DFT results

r2SCAN with HSE06 band edges gives a H_i center in alpha-NbO2 (Δμ at the growth limit of lowest defect ΔHf) (remark: further charges may be stable; The perfect crystal gains by a distortion that a defect or a carrier set off in another calculation, so it is probably unstable at 0 K, and these numbers are for the undistorted form) a formation energy with Fermi level in mid gap of 1.30 eV.